Simulation summary

compound, symmetry, theory, theoretical E_g [eV], experiment
CdIn2GeN4, No. 82, r2SCAN+rVV10, 0.26, -
ordered BeTe0.5Se0.5, No. 115, hybrid DFT (HSE06), 2.60, -
CuAlS2, P21, hybrid DFT (HSE06), 3.20, CuAlS2 (chalcopyrite): band gap 3.5 eV (approximate)
Mg3Al4C4S, No. 166, hybrid DFT (HSE06), 2.48, -
BaCu2O4, No. 65, hybrid DFT (HSE06), 2.73, -
Tl2ReTcS4, No. 148, G0W0 with spin-orbit coupling, 1.75, -
Na4SrBi2, No. 166, QSGW, 1.11, -
Cs2PbMgTe4, No. 70, hybrid DFT (HSE06), 1.17, -
beta-Ga2O3, -, HSE06+D3, 4.34, band gap 4.8 eV
TaCoCuAl, No. 216, hybrid DFT (HSE06), 0.00, -
Si2Se3, No. 162, HSE06 with spin-orbit coupling, 3.14, -
Li2LuCu2Te4, No. 12, r2SCAN+D4, 0.00, -